compound  symmetry  case  theory  remark  result
elementary step AlH(CH<sub>3</sub>)<sub>2</sub>Cl* + TiCl<sub>3</sub>* → Ti(CH<sub>3</sub>)Cl<sub>3</sub>* + AlH(CH<sub>3</sub>)Cl* on the Al-terminated (110) surface of γ-TiAl  -  -  rev-vdW-DF2  this method puts whole depositions too far uphill; a bond is so stretched that an adsorbate may be little more than its pieces  surface reaction energy ΔE, each adsorbate in its own cell -0.42 eV
gas-phase reaction Ta(NEt2)5 → TaH(NEt2)4 + EtN=CHMe  -  -  PBE0-D3(BJ)  not checked against measurements  reaction enthalpy change, ΔH<sub>rxn</sub> (298 K) 121.1 kJ/mol; reaction entropy at a temperature of 298 K and a pressure of 1 bar 227 J/(mol K)
CrB-type niobium monoboride  -  -  RPBE//rev-vdW-DF2  not checked against measurements  heat of formation -0.80 eV per atom
LiRhSn4  I4/mcm  r2SCAN structure  PBEsol  -  G/A (ballistic) across (001) 0.338 ×10¹⁵ S/m²; G/A (ballistic) across (100) 0.184 ×10¹⁵ S/m²; G/A (ballistic) across (110) 0.182 ×10¹⁵ S/m²; G/A (ballistic) across (101) 0.254 ×10¹⁵ S/m²; G/A (ballistic) across (111) 0.232 ×10¹⁵ S/m²
gaseous S(OH)2  -  name: dihydroxosulfur  ωB97M-V//ωB97X-D3(BJ)  not checked against measurements  vertical ionization potential 9.34 eV; ionization energy (adiabatic) 8.79 eV
fragmentation of gaseous Ir(OAc) into Ir⁻ and OAc upon electron attachment  -  -  ωB97M-V//ωB97X-D3(BJ)  not checked against measurements; a ground state's spin is unsure  0 K thermochemical limit for the reaction 1.88 eV
Zr(NEtMe)4 adsorbed on α-quartz SiO2(0001) with 9.7 geminal silanols per nm²  -  coverage 0.70 per nm², reacted: ZrC12H33N4 (with H from the surface, on O), 1 C-H bond opened and 1 N-H bond formed  HSE06-D3//r²SCAN+rVV10  the same calculation in r2SCAN+rVV10 missed its lab check; other products may be lower  reactive chemisorption energy, gas-phase reference (negative = exothermic) -1.98 eV
single Ir adatom at an Si-substituted B-type step of Ir(111), with every second edge atom replaced by Si  -  -  r²SCAN+rVV10  this method missed its lab check on barriers; the adatom is metastable, as it's lower once it enters or rearranges the surface; the added element's arrangement is assumed  activation energy for adatom hopping on the upper terrace 0.363 eV; step-edge diffusion barrier (hopping along the step's foot) 1.407 eV; excess energy of the hop-down transition state over the terrace-hop transition state -0.578 eV; Ehrlich–Schwoebel barrier for exchange (step-descent saddle energy minus terrace saddle energy) -0.850 eV
amorphous In-Zn oxide (In:Zn = 1:5)  -  random atom, defect-free  LAK ΔSCF on r²SCAN geometries  not checked against measurements; a learned potential made the glass  site-averaged In 3d CLS (4 sites, site BE minus mean In BE in the defect-free film) -0.29 eV; In 3d chemical shift with respect to the average In 3d binding energy in the defect-free film, lowest of 4 sites -0.57 eV; highest of 4 site-resolved indium 3d binding-energy shifts, with the indium mean in the defect-free film taken as zero -0.13 eV; dispersion (1 s.d.) of indium 3d core-level shifts among 4 sites 0.20 eV; site-averaged O 1s CLS (16 sites, site BE minus mean O BE in the defect-free film) 0.02 eV; O 1s chemical shift with respect to the average O 1s binding energy in the defect-free film, lowest of 16 sites -0.56 eV
Si(CH<sub>3</sub>)<sub>2</sub>(OH)* dissociation into Si(CH<sub>3</sub>)(OH)* and CH<sub>3</sub>* on Mo(110)  -  -  r²SCAN+rVV10//rev-vdW-DF2  the same calculation in rev-vdW-DF2 missed its lab check  energy barrier for the surface reaction from the adsorbed initial state 0.52 eV
bare Si(100), with buckled dimers (p(2×2))  -  P atom (bonded to 3 Cl, and to Si of the surface) of intact adsorbed PCl3, coverage 0.85 per nm²  PBEsol ΔSCF on r²SCAN+rVV10 geometries  not checked against measurements; at best metastable, as a reacted form is lower; less sure, as electrons probably drifted into a level that the hole pulls down  ΔBE(P 2p3/2) vs. gas-phase PCl<sub>3</sub> (reference P bonded to 3 Cl) -1.93 eV
gas-phase dissociative electron attachment e⁻ + SiF2(NHtBu) → SiF2⁻ + NHtBu  -  -  r²SCAN-D4//ωB97X-D3(BJ)  not checked against measurements  0 K thermochemical limit for the reaction 1.99 eV
H interstitial in 10:1:1 (In:Ga:Zn) amorphous In-Ga-Zn oxide  -  S3 (177-atom structural model)  HSE06 + transition-state theory with r²SCAN prefactors  a learned potential made the glass; the activation energy is too high, to judge by measurements  log₁₀(D / cm² s⁻¹) in charge state +1 at 100 °C -18.0; log₁₀(D / cm² s⁻¹) in charge state +1 at 200 °C -14.4; log₁₀(D / cm² s⁻¹) in charge state +1 at 300 °C -12.1; log₁₀(D / cm² s⁻¹) in charge state +1 at 400 °C -10.5
the reaction BH2F* → BH2* + F* on Rh(111)  -  -  harmonic transition-state theory on r²SCAN+rVV10//rev-vdW-DF2  the same calculation in rev-vdW-DF2 missed its lab check on barriers; the path may rise further; only an estimate, as no saddle converged; the slab's lower magnetic state isn't used  log10 of the rate constant of the forward reaction in s⁻¹ at 200 °C 12.2; log10 of the rate constant of the forward reaction in s⁻¹ at 300 °C 12.2; log10 of the rate constant of the forward reaction in s⁻¹ at 400 °C 12.2; common logarithm of the rate constant of the back reaction in s⁻¹ per site, at 300 °C and unit coverages 5.1; log10 of the reaction probability per incident gas molecule at 300 °C -0.5
silicon carbide  P6<sub>3</sub>mc  4H, relaxed (pure) shear in the (11-22)[11-2-3] system  r2SCAN  -  minimum acoustic wave modulus ρv_min² (29.8% shear strain) 25.7 GPa
free-standing ZrO<sub>2</sub> slab (parent phase: polar orthorhombic Pca21, orientation: (100), cation layers: 6)  -  polar axis along c, 2 O per surface replaced by 2 F each, per 26 Å² cell  HSE06 on r²SCAN+rVV10 geometries  not checked against measurements; the k-mesh can miss a band edge  electron affinity (EA) based on the bulk conduction band edge, averaged over the top and bottom surfaces 4.74 eV
2H-WSe2  P63/mmc  Mn on W's site  r²SCAN+rVV10  -  d<sub>NN</sub>(Mn–Se) at q = 0 2.43 Å; displacement of Mn from the lattice site in charge state 0 0.08 Å; d<sub>NN</sub>(Mn–Se) at q = -1 2.43 Å; displacement of Mn from the lattice site in charge state -1 0.12 Å; d<sub>NN</sub>(Mn–Se) at q = -2 2.42 Å; displacement of Mn from the lattice site in charge state -2 0.25 Å
amorphous In-Ga-Zn oxide (In:Ga:Zn = 2:2:1)  -  In atom (neighbours O at 2.12, 2.16, 2.21, 2.41, 2.50 and 2.55 Å; H at 1.92 Å; nearest metal Ga at 2.97 Å; 1.92 Å from the defect) at interstitial H (charge -1; as H on metal; nearest metals In at 1.9 Å, In at 2.0 Å, Ga at 2.8 Å, Ga at 3.0 Å and In at 3.3 Å)  r2SCAN  not checked against measurements; a learned potential made the glass; usually not the lowest form at this charge; without the cell's charged background, about 0.2 eV higher per unit of positive charge; with the core hole its sign may differ  In 1s binding energy shift without final-state effects, relative to the In average in the defect-free film 0.15 eV; initial-state contribution to the In 1s binding energy shift, referenced to the same atom with no defect present -0.07 eV
bare TiN(100)  -  full inhibitor layer of 1,2-ethanedithiol (bound by ethanedithiol → C2H5S2* + ½ H2), 1.78 nm² cell, 3.4 molecules per nm²  r²SCAN+rVV10  -  diameter of the largest gap after removing the most weakly bound molecule 4.2 Å; covered area fraction (van der Waals spheres) 0.92; D<sub>max</sub> of the openings in the layer 1.5 Å; mean thickness of the molecular layer, from the surface to each molecule's top atom 4.5 Å
near-interfacial oxygen vacancy in the Si<sub>4</sub>O<sub>5</sub>N<sub>2</sub>/Si(001) system  -  4.7 Å into the amorphous Si4O5N2 from interface 1, total charge 0, reaction: among the atoms of Si-Si + a free H atom, a step that forms Si-H  LC-ωPBE  one path at one site in one model; a more direct path may be much lower; a doubtful saddle; no saddle lies above both ends; not checked against measurements  energy of the transition state relative to the neutral site alone and a free H atom 0.06 eV
InGaZnO<sub>4</sub> with an amorphous structure  -  Ga atom (bonded to 5 O; 2.71 Å from the defect) at an O vacancy (charge +2; the missing O was bonded to 1 In, 1 Ga and 1 Zn; nearest metals Ga at 2.3 Å, In at 2.5 Å, Zn at 2.7 Å, Ga at 2.7 Å and Ga at 3.2 Å)  LAK on r²SCAN geometries  such values missed their lab check; a learned potential made the glass  ⁷¹Ga quadrupole coupling constant (C_Q) 16.3 MHz
Al<sub>3</sub>Ir  P6<sub>3</sub>/mmc  orientation-averaged, single crystal, diffuse surface scattering (p = 0)  r²SCAN + a Boltzmann size-effect model  not checked against measurements; its bulk resistivity comes from a calculation that missed its lab check; the lattice has imaginary phonons at 295 K in one or more functionals  ρ(295 K) of a square wire, w = h = 5 nm 105 μΩ·cm; ρ(295 K) of a square wire, w = h = 10 nm 68.1 μΩ·cm; ρ(295 K) of a square wire, w = h = 20 nm 47.9 μΩ·cm; ρ(295 K) of a square wire, w = h = 50 nm 34.8 μΩ·cm
pristine Ru(0001) against a methylated amorphous SiO<sub>2</sub> model of SiOCH bearing 2.8 Si-CH<sub>3</sub> and 1.4 OH groups per nm²  -  initial uptake of bis(ethylcyclopentadienyl)ruthenium after the inhibitor chlorotrimethylsilane (100 Pa; a full layer wherever it stays), p<sub>precursor</sub> = 10 Pa  transition-state theory on optB88-vdW//r²SCAN+rVV10 (no better than guessing on published processes)  r2SCAN+rVV10 missed its lab check on sticking probabilities; first steps on ideal surfaces, not a film's selectivity; one patch of a glass that a learned potential made; the slab may have a lower form; this approach missed its lab check on selectivity; uptake on Ru(0001) may be too high; uptake on SiOCH may be too high  log10 of the uptake selectivity for Ru(0001) over SiOCH (ratio of rates) at 250 °C 14.7
gaseous Ge(SiMe3)Cl3⁺  -  doublet, cation of: trichloro(trimethylsilyl)germane  ωB97X-D3(BJ)  -  internuclear separation R(Ge–Si) 2.666 Å; Ge–Cl interatomic distance (central atom to ligand) 2.091 Å; Cl-Ge-Cl bond angle 114 degrees; chlorine–germanium–silicon angle 104 degrees